PBEsol run on Mo2 Ta3 (I4/mmm) finished: lowest q = 0 optical phonon frequency ν_opt (minus sign if imaginary) = 70.89 cm⁻¹
PBEsol run on Au2 Cu1 Zn4 (R3̄m) finished: lowest q = 0 optical phonon frequency ν_opt (minus sign if imaginary) = 27.00 cm⁻¹